| crystal | system | theory | remark | s contribution to the local spin moment in the PAW sphere [electrons] | on-site p spin magnetisation within the PAW radius [electrons] | d-orbital spin population in the atom's PAW sphere [electrons] |
|---|---|---|---|---|---|---|
| amorphous InGaZnO4 | Ga atom (neighbours O at 1.84, 1.85, 1.86 and 1.88 Å; nearest metal Zn at 3.12 Å; 4.6 Å from the defect) at an O vacancy (charge +1; the missing O was bonded to 1 In and 3 Zn; nearest metals Zn at 1.9 Å, Zn at 2.0 Å, In at 2.2 Å, Zn at 2.4 Å and Ga at 3.4 Å) | LAK on r²SCAN geometries | a learned potential made the glass; it may ionize in a larger cell; this form is never the stable one in HSE06 | 0.006 | 0.003 | 0.000 |